ruthenium dioxide [Pa3̄] | DFT-r2SCAN | density of states within about 0.4 eV of the Fermi energy 0.451 states/eV per atom
Hf2NbTiO8 [P-42m] | DFT (LDA) (remark: doubtful: the run may have ended in a false, metastable or unconverged electronic or spin state) | density of states within about 0.4 eV of the Fermi energy 0.367 states/eV per atom | maximum local spin moment 0.000 μ_B